monoclinic GaCuOS(1 1 0) [P2₁/c, #14], 8.9 Å thick film by HSE06 => surface energy per unit area 0.34 J m-2
trigonal Ag₂Pt₃(0001) [P-3m1, #164], 11.8 Å thick film by r2SCAN => surface energy per unit area 1.10 J m-2
Zr2TiN [Immm], (100) surface, 9.9 Å film by BEEF-vdW (remark: doubtful: it includes the strain energy of another functional's geometry) => surface energy per unit area 2.21 J m-2
trigonal Al₆AgNiPt₂(11-20) [P3m1, #156], 6.3 Å thick film by HSE06 (remark: doubtful: it includes the strain energy of another functional's geometry) => surface energy per unit area 1.45 J m-2
rhombohedral Ag₂AuPt(11-20) [R-3m, #166], 5.6 Å thick film by TM (remark: doubtful: it includes the strain energy of another functional's geometry) => surface energy per unit area 1.73 J m-2
trigonal Fe₄NbTi(10-10) [P-3m1, #164], 8.1 Å thick film by r2SCAN (remark: doubtful: it includes the strain energy of another functional's geometry) => surface energy per unit area 2.51 J m-2
trigonal Hf₃Sc₂N₄(10-11) [P-3m1, #164], 8.1 Å thick film by r2SCAN => surface energy per unit area 2.35 J m-2
tetragonal Rh₂Ta(0 0 1) [I4₁/amd, #141], 12.0 Å thick film by r2SCAN => surface energy per unit area 2.81 J m-2
tetragonal MoW₄Ta₃(1 1 0) [P4/mmm, #123], 11.3 Å thick film by PET-OMAD-S (machine-learned potential) => surface energy per unit area 3.16 J m-2
tetragonal PtZr₂Si₂(1 0 0) [P4/mbm, #127], 9.5 Å thick film by LDA (remark: doubtful: it includes the strain energy of another functional's geometry) => surface energy per unit area 2.28 J m-2
cubic ZnRhSc₂(1 1 0) [Fm-3m, #225], 4.6 Å thick film by r2SCAN => surface energy per unit area 1.31 J m-2
Tl2HgBr4 [C2/m], (100) surface, 11.8 Å film by PET-MAD-S 1.6 (machine-learned potential) => surface energy per unit area 0.16 J m-2